We ran vdW-DF-cx on MgIn3 (space group Pm-3m) (remark: without LO-TO splitting) and found that its highest phonon wavenumber at q = 0 (without LO–TO splitting) is 163 1/cm.
When RbPbI$_2$Br (space group P4/mmm, No. 123) is calculated with GGA-PBEsol, the volume is 46 Å³ per atom.